First-principles data

crystal	space group	case	theory	E_sol(Zn_W) [eV]	heat of solution of zinc on the tungsten sublattice at the solubility limit [eV]	change in supercell volume on replacing one tungsten atom with zinc [Å^3]
hR24-WB3	R-3m	dilute Zn solute	r2SCAN	3.04	3.04	1.8